Computed values

When S vacancy in CuScSb2S5 [Cmc21] (site 4a at 0 0.15 0.43) is calculated with r2SCAN+rVV10 with HSE06 band edges (remark: further charges may be stable), the (+2/0) defect level above the top of the valence band is 0.70 eV and the (+2/0) defect level below the bottom of the conduction band is 0.87 eV.